{"compound": "B2S2O9", "space_group": "C2", "system": "electrons", "method": "r²SCAN+SOC", "300 K Seebeck coefficient when doped to 1e+18 carriers per cubic centimeter [uV/K]": -438, "300 K Seebeck coefficient when doped to 1e+19 carriers per cubic centimeter [uV/K]": -245, "300 K Seebeck coefficient when doped to 1e+20 carriers per cubic centimeter [uV/K]": -87, "300 K Seebeck coefficient when doped to 1e+21 carriers per cubic centimeter [uV/K]": -17}